First-principles data

Crystal  Symmetry  Theory  Longest center-to-vertex distance in the N coordination polyhedron [Å]
In2Ga2N3As  #25  GGA-PBEsol  2.179
orthorhombic MgGeN2  -  GGA-PBEsol  2.105